Calculated properties

Q: What does HSE06 ΔSCF on r2SCAN+rVV10 geometries give for a C atom (in C2H3O2; bonded to 2 O and C) of reacted acetic acid (split into C2H3O2 (on Al) and H (on O)) on AlN(0001) with H2O adsorbed on a quarter of the first-layer Al atoms and OH on all the others (coverage 1.00 per nm²) (remark: not checked against measurements; the slab has an unscreened polarization field; the surface is metastable, as it has a lower form; other products may be lower; less sure, as electrons probably drifted into a level that the hole pulls down)?
A: The ΔEB(C 1s) relative to C coordinated by 2 O and one C in AcOH gas is -1.21 eV.

Q: What does harmonic transition-state theory on RPBE//rev-vdW-DF2 give for the reaction SiH2I2* → SiHI2* + H* on Si-terminated PtSi(011) (axes b < a < c) precovered with 15.8 Si per nm² (1.58 nm² cell) (remark: the search may have missed a lower arrangement of the layer)?
A: The base-10 logarithm of the reactive sticking coefficient at 300 °C is -11.2.

Task: estimate the r²SCAN result for an O vacancy close to the SiO2/Si0.25Ge0.75(001) interface, with unstrained Si0.25Ge0.75 (0.4 Å into the Si0.25Ge0.75 from interface 2, at a site bonded to 2 Si, Fermi level at the VBM of Si0.25Ge0.75, against O2 molecules) (remark: one site in one model; not checked against measurements).
Answer: E^f (q = 0) 4.67 eV

Q: What does r2SCAN+rVV10//rev-vdW-DF2 give for C2H4 adsorbed on Al-terminated NiAl(100) (remark: the same calculation in rev-vdW-DF2 missed its lab check on binding energies)?
A: The adsorption Gibbs free energy ΔG_ads(T, p) at T = 200 °C and p = 10 Pa, harmonic approximation is -0.74 eV, the adsorption Gibbs free energy ΔG_ads(T, p) at T = 300 °C and p = 10 Pa, harmonic approximation is -0.49 eV and the adsorption Gibbs free energy ΔG_ads(T, p) at T = 400 °C and p = 10 Pa, harmonic approximation is -0.25 eV.

Q: What does r2SCAN with half a core hole give for an O atom (neighbours Ga at 1.93 Å (which has 4 O), In at 2.10 Å (6 O), In at 2.17 Å (6 O), In at 2.34 Å (7 O)) in amorphous In-Ga oxide (In:Ga = 2:1) (defect-free, quenched sample 4, 1 eV broadening, energy scale calibrated to ZnO's measured peak) (remark: such values missed their lab check; a learned potential made the glass)?
A: The O K-edge XANES onset energy at σ = 0.25 Mb is 532.26 eV, the centre of gravity of the oxygen K-edge X-ray absorption spectrum over 528–548 eV is 538.80 eV, the E_peak (O K-edge XAS, peak 1 of 2) is 534.1 eV and the energy of the 2nd of 2 peaks in the O K-edge XANES is 538.2 eV.

Task: estimate the r2SCAN with half a core hole result for an O atom (neighbours Zn at 1.82 Å (which has 3 O), Zn at 1.93 Å (4 O), Zn at 1.95 Å (5 O); 3.61 Å from the defect) at an O vacancy (charge +2; the missing O was bonded to 2 Ga and 2 Zn; nearest metals Zn at 2.1 Å, Ga at 2.5 Å, Ga at 2.6 Å, Ga at 2.6 Å and Zn at 2.7 Å) in amorphous Ga-Zn-O with Ga:Zn = 1:2 (1 eV broadening, energy scale calibrated to ZnO's measured peak) (remark: such values missed their lab check; a learned potential made the glass).
Answer: O K-edge XANES onset energy at σ = 0.25 Mb 531.29 eV, centre of gravity of the oxygen K-edge X-ray absorption spectrum over 528–548 eV 538.82 eV, E_peak (O K-edge XAS, peak 1 of 4) 533.3 eV, energy of the 2nd of 4 peaks in the O K-edge XANES 536.6 eV, O K-edge XANES peak position (peak 3 of 4) 541.9 eV and energy position of peak 4 of 4 in the O K-edge X-ray absorption near-edge structure 546.6 eV

Q: What does r²SCAN give for an O atom (bonded to 2 In, 1 Ga and 1 Zn; 3.05 Å from the defect) at interstitial H (charge -1; as H on metal; nearest metals In at 1.8 Å, Ga at 1.9 Å, In at 2.5 Å, Zn at 2.6 Å and In at 3.2 Å) in amorphous phase of In-Ga-Zn-O with 2:3:1 cation stoichiometry (remark: such values missed their lab check; a learned potential made the glass; usually not the lowest form at this charge)?
A: The ¹⁷O quadrupole coupling C_Q (eQV_zz/h) is 5.63 MHz and the ηQ is 0.33.

Task: estimate the HSE06 ΔSCF on r2SCAN+rVV10 geometries result for a C atom (in CH3Al; bonded to 3 H and Al) of the adsorbed product of the step O-H* + O-AlMe2* → (O)2AlMe* + CH4 (earlier: AlMe3 monomer binds at O-H and loses Me as CH4) on hydroxylated hexagonal La2O3(0001) with a surface OH concentration of 10.0 × 10¹⁴ cm⁻² (coverage 0.83 per nm²) (remark: its lab check passed, but had no case like this; one of several forms of this termination; the surface is metastable, as it has a lower form; the product may have lower forms; a little less sure, as it converged slowly).
Answer: C 1s BE (vs. E_vac of the adsorbate-free surface, one-point calibration to experiment) 287.32 eV

Task: estimate the LAK on r2SCAN geometries result for an In atom (bonded to 6 O; 3.76 Å from the defect) at interstitial H (charge -1; as H on metal; nearest metals In at 1.9 Å, In at 2.0 Å, In at 2.9 Å, In at 3.3 Å and In at 3.4 Å) in amorphous In2O3 (remark: such values missed their lab check, which had only other elements; a learned potential made the glass; the structure isn't a minimum in HSE06; usually not the lowest form at this charge).
Answer: ¹¹⁵In quadrupolar coupling constant C_Q -254 MHz

Task: estimate the LAK + Landauer transport result for S in place of Si at the (101) twin boundary in C54-phase TiSi2 (2.49 solute atoms per nm², with a the shortest axis and c the longest) (remark: the same calculation in r2SCAN missed its lab check on pure metals' clean boundaries; the solute hardly binds there; the solute's site lies off the boundary plane; may not be converged).
Answer: increase in resistance-area product over the clean boundary 0.414 fΩ m², AR 1.38 fΩ m², electron reflection coefficient R (mean) 47.1 % and Landauer conductance per unit area 0.3418 ×10¹⁵ S/m²

Q: What does PBEsol give for In at the bcc-Mo Σ17 (530)[001] symmetric tilt grain boundary (one solute atom per 0.87 nm²) (remark: only its sign in r2SCAN was checked against measurements)?
A: The ΔW_sep per solute atom (Rice-Wang), solute at the most stable site of either fracture surface, negative for embrittlement is -2.05 eV.

Task: estimate the PBEsol result for Co_3/α-MoO3(010) (clean surface) (lowest form found, unreacted with the surface) (remark: the same calculation in r2SCAN+rVV10 missed its lab check).
Answer: E_f/atom, referenced to the bulk metal 1.19 eV and Eb/n relative to isolated gas-phase atoms (positive = bound) 4.63 eV